GeO5Ru2 (C2/c, no. 15) by DFT-r2SCAN => total magnetic moment per atom 0.25 μB/atom
Mn2Si3O8 (P-1) by DFT-r2SCAN => mass density 3.11 g/cc, signed distance to the hull of all other phases (positive above) 53 meV atom⁻¹, E_coh 5.97 eV per atom
CuGa3O6 (P21/c, no. 14) by DFT-r2SCAN => maximum magnetic moment on an individual atom 0.91 μB, saturation magnetization 0.00 T, energy by which FM order is favored over the best competing order -74 meV per magnetic atom
Al2B2Mn3Ru3Y2 (Cm, no. 8) by DFT-r2SCAN => total magnetic moment per atom 0.00 μB/atom